HfVMn4 (No. 160) was studied in DFT (r2SCAN), where its unsigned quadrupole coupling constant (QCC) of V equals 0.435 MHz and its highest NQR transition frequency for V equals 0.093 MHz.
Within DFT (r2SCAN), Zn6Ga (No. 148) is found to have an unsigned quadrupole coupling constant (QCC) of Ga of 14.5 MHz and a highest NQR transition frequency for Ga of 7.26 MHz.
KLa2CuS4 (No. 63) was studied in r2SCAN+rVV10, where its unsigned quadrupole coupling constant (QCC) of La equals 7.57 MHz, its highest NQR transition frequency for La equals 1.62 MHz, its V_zz(Cu) equals -1.31 ×10²¹ V/m², its asymmetry parameter of the electric field gradient at Cu equals 0.62, its unsigned quadrupole coupling constant (QCC) of Cu equals 6.96 MHz and its highest NQR transition frequency for Cu equals 3.70 MHz.
Within DFT (r2SCAN), Ti6Ge2Sb (No. 189) is found to have an unsigned quadrupole coupling constant (QCC) of Sb of 85.4 MHz and a highest NQR transition frequency for Sb of 25.6 MHz.
Within DFT (r2SCAN), Cs2MgPd3F12 (R-3m) is found to have an unsigned quadrupole coupling constant (QCC) of Mg of 5.08 MHz and a highest NQR transition frequency for Mg of 1.51 MHz.
Within DFT (r2SCAN), NaLuO2 (No. 166) is found to have an unsigned quadrupole coupling constant (QCC) of Lu of 1201 MHz, a highest NQR transition frequency for Lu of 257 MHz, a V_zz(O) of 0.091 ×10²¹ V/m², an asymmetry parameter of the electric field gradient at O of 0.00, an unsigned quadrupole coupling constant (QCC) of O of 0.057 MHz and a highest NQR transition frequency for O of 0.017 MHz.
Ti2V2Ni (No. 139) was studied in DFT (r2SCAN), where its unsigned quadrupole coupling constant (QCC) of V equals 3.32 MHz, its highest NQR transition frequency for V equals 0.711 MHz, its V_zz(Ni) equals -2.53 ×10²¹ V/m², its asymmetry parameter of the electric field gradient at Ni equals 0.51, its unsigned quadrupole coupling constant (QCC) of Ni equals 9.91 MHz and its highest NQR transition frequency for Ni equals 5.16 MHz.
Within r2SCAN+rVV10, C18H13BrS (P-1) is found to have an unsigned quadrupole coupling constant (QCC) of Br of 556 MHz and a highest NQR transition frequency for Br of 279 MHz.